At the r2SCAN+rVV10 level, the reaction Zn-O + HF → Zn-F + H-O of one molecule with one Zn-O bond in Zn2SiO4 with an amorphous structure (at the TS of a representative 2.05 Å Zn–O bond, attacked Zn with 4 O neighbours, leaving O with 1 Si and 2 Zn at 104°, 116° to the bond) (remark: a learned potential made the glass; other bonds change too) shows a net charge on the attacked Zn by Bader partitioning of 1.37 e, a leaving O Bader charge of -1.50 e, a net atomic charge of the molecule's F from Bader analysis of -0.79 e and a Bader charge on the transferred H atom of 0.68 e.